an optimally tuned hybrid (PBE-based) predicts that HgF$_2$·H$_2$O in Pnma has a tuned short-range Fock exchange fraction α of 39.1 % and a Wannier spread Ω of the orbital used for tuning of 0.60 Å². an optimally tuned hybrid (PBE-based) predicts that GeSi11As in Cm has a tuned short-range Fock exchange fraction α of 5.8 % and a Wannier spread Ω of the orbital used for tuning of 5.62 Å². an optimally tuned hybrid (PBE-based) gives Be$_2$Sr$_3$Ba$_3$O$_8$ in P$\bar{6}$ a tuned short-range Fock exchange fraction α of 24.5 % and a Wannier spread Ω of the orbital used for tuning of 1.68 Å². an optimally tuned hybrid (PBE-based) gives TiGa$_5$Sc$_3$ZnO$_{15}$ in C2/m a tuned short-range Fock exchange fraction α of 29.7 % and a Wannier spread Ω of the orbital used for tuning of 0.94 Å². an optimally tuned hybrid (PBE-based) gives BiLa$_3$S$_3$ in P2$_1$3 a tuned short-range Fock exchange fraction α of 23.7 % and a Wannier spread Ω of the orbital used for tuning of 5.45 Å². an optimally tuned hybrid (PBE-based) predicts that LiAgGa2O4 in P-3m1 has a tuned short-range Fock exchange fraction α of 27.5 % and a Wannier spread Ω of the orbital used for tuning of 1.13 Å². an optimally tuned hybrid (PBE-based) gives Al$_{12}$SrO$_{19}$ in P6$_3$/mmc a tuned short-range Fock exchange fraction α of 34.6 % and a Wannier spread Ω of the orbital used for tuning of 1.04 Å². an optimally tuned hybrid (PBE-based) predicts that RbCs$_6$SiAs$_7$S$_{15}$ in P$\bar{1}$ has a tuned short-range Fock exchange fraction α of 30.1 % and a Wannier spread Ω of the orbital used for tuning of 2.40 Å². an optimally tuned hybrid (PBE-based) predicts that NbXeF7 in P21/c has a tuned short-range Fock exchange fraction α of 62.2 % and a Wannier spread Ω of the orbital used for tuning of 3.30 Å². an optimally tuned hybrid (PBE-based) gives CuBi$_2$LaO$_4$Br$_2$ in I$\bar{4}$m2 a tuned short-range Fock exchange fraction α of 31.9 % and a Wannier spread Ω of the orbital used for tuning of 0.59 Å². an optimally tuned hybrid (PBE-based) gives InLaLi$_2$Se$_4$ in I$\bar{4}$2m a tuned short-range Fock exchange fraction α of 33.1 % and a Wannier spread Ω of the orbital used for tuning of 2.37 Å². an optimally tuned hybrid (PBE-based) gives ZnWO4 in P2/c a tuned short-range Fock exchange fraction α of 22.3 % and a Wannier spread Ω of the orbital used for tuning of 1.08 Å². an optimally tuned hybrid (PBE-based) predicts that AuIn17Sb6S36 in Pm has a tuned short-range Fock exchange fraction α of 22.0 % and a Wannier spread Ω of the orbital used for tuning of 2.54 Å². an optimally tuned hybrid (PBE-based) gives Mg$_7$Ge$_9$O$_{24}$ in P2 a tuned short-range Fock exchange fraction α of 29.3 % and a Wannier spread Ω of the orbital used for tuning of 6.39 Å².